First-principles data

1. orthorhombic La3Y3Zn3AlGa2 [Imm2, #44]: AM05 (remark: doubtful: it includes the strain energy of another functional's geometry) formation energy referenced to the F-43m phases of LaYZnAl and LaYZnGa -0.104 meV/atom